## α-cristobalite SiO₂(101) with a single-silanol density of 4.9 nm⁻², reaction O-Al(iBu)2* → O-AlH(iBu)* + Me2C=CH2 (β-hydride elimination; following O-H* + Al(iBu)3 → O-Al(iBu)2* + isobutane; the grafted Al is bonded to one O and one OH of the surface), lateral cell size 1.63 nm²
RPBE//r2SCAN+rVV10 results
remark: not checked against measurements; a higher saddle may lie on the way
Ea: 1.62 eV
reverse barrier from the adsorbed products: 0.59 eV